{"compound": "PtCu", "space_group": "Cmmm", "method": "DFT (PBEsol)", "near-Fermi-level density of states (DOS, window half-width ≈ 0.2 eV) [states/eV per atom]": 0.680, "ΔE (vs. Pmmn phase) [meV atom⁻¹]": -13.66}
{"compound": "Hf2Co2Zn", "space_group": "Immm", "method": "DFT (PBEsol)", "near-Fermi-level density of states (DOS, window half-width ≈ 0.2 eV) [states/eV per atom]": 0.865}
{"compound": "C10H6B2F4N4", "space_group": "C2/m", "system": "pressurized to 4 GPa", "method": "MACE-MPA-0+D3(BJ) (machine-learned potential)", "remark": "without LO-TO splitting", "highest Γ-point phonon frequency [1/cm]": 3466}
{"compound": "InMnGe", "space_group": "P4/nmm", "method": "PET-OMat-S (machine-learned potential)", "elastic stiffness coefficient c44 [GPa]": 44.62, "isotropic Poisson ratio (VRH)": 0.213, "polycrystalline longitudinal sound velocity [km s⁻¹]": 3.863, "v_t (polycrystal) [km s⁻¹]": 2.332, "θ_D from elastic constants [K]": 293.9}
{"compound": "GeH2ClI", "space_group": "Pna21", "method": "r2SCAN+D3(BJ)", "cell volume per atom [A^3/atom]": 23.9}
{"compound": "W2Ir3Co3", "space_group": "P-6m2", "system": "+1.5% isotropic strain within the (11-20) plane", "method": "DFT (PBEsol)", "net magnetization [μB per atom]": 0.19}
{"compound": "Hf2ZrSiSe8", "space_group": "P-42m", "method": "HSE06 hybrid DFT", "calculated band gap [eV]": 0.99}
{"compound": "Li2AgF3", "space_group": "P-3m1", "system": "pressurized to 3 GPa", "method": "AM05", "CBM effective mass [m_0]": 1.06}
{"compound": "LiSbO2", "space_group": "P4/nmm", "method": "DFT (PBEsol)", "calculated band gap [eV]": 0.82}
{"compound": "Ga5N3As2", "space_group": "C2", "method": "r2SCAN meta-GGA", "calculated density [g cm⁻³]": 5.937, "average distance from each atom to its closest neighbor [Å]": 2.067, "cell parameter a [Å]": 10.96, "b lattice parameter [Å]": 4.957, "lattice parameter c [Å]": 7.789, "β (conventional cell) [degrees]": 134.4}
{"compound": "ordered HgS0.2Te0.8", "space_group": "Imm2", "system": "+3% (010) biaxial strain, out-of-plane dimension fixed", "method": "r2SCAN meta-GGA", "calculated band gap [eV]": 0.00}
{"compound": "Ti3Sn", "space_group": "Pm-3m", "system": "-1.2% isotropic strain within the (110) plane", "method": "HSE06 hybrid DFT", "near-Fermi-level density of states (DOS, window half-width ≈ 0.2 eV) [states/eV per atom]": 0.825, "strain energy [meV atom⁻¹]": 4.321, "average in-plane stress (σ_xx + σ_yy)/2 (tensile > 0) [GPa]": -3.271}
{"compound": "FrCsPtH2", "space_group": "I4mm", "method": "PET-MAD-S 1.6+D3(BJ) (machine-learned potential)", "cell volume per atom [A^3/atom]": 26.6}
{"compound": "Mo4CrAlN2", "space_group": "P-6m2", "method": "DFT (PBEsol)", "calculated density [g cm⁻³]": 8.285, "average distance from each atom to its closest neighbor [Å]": 2.275, "cell parameter a [Å]": 2.828, "lattice parameter c [Å]": 14.20, "average nearest-neighbor distance at the 3-coordinate Mo site [Å]": 2.123}
{"compound": "C12O12Ru4S4", "space_group": "I-43m", "system": "at 3 GPa", "method": "TASK", "calculated band gap [eV]": 3.18}
{"compound": "RuNiPt6", "space_group": "I4/mmm", "method": "PBEsol+DMFT", "maximum long-time d-shell magnetic moment in the paramagnetic phase [μB]": 0.533, "instantaneous d-shell moment (maximum over sites) [μB]": 1.654, "quasiparticle mass enhancement": 1.328}